According to HSE, Al₂Ni (space group I4/mcm) has a density of states within about 0.4 eV of the Fermi level of 0.300 states/eV per atom. According to AM05, LaPdPtGe₂ (space group I4̄m2) has a volume of 19 Å³ per atom.